According to LDA (VWN), antifluorite Na₂S (under 4 GPa pressure) has a me* of 0.28 m_0.
At the DFT-LDA level, VW in Pm3̄m shows a density of states within about 0.4 eV of the Fermi energy of 0.719 states/eV per atom and a highest zone-center phonon frequency of the computed cell of 299.1 cm^-1.
According to DFT (PBEsol), rhombohedral LaAlO₃ has a lowest zone-center optical phonon frequency (negative if imaginary) of 25.47 cm^-1.
At the DFT-LDA level, NiCuAl2 in P4/mmm shows a Debye temperature from elastic constants of 523.2 K.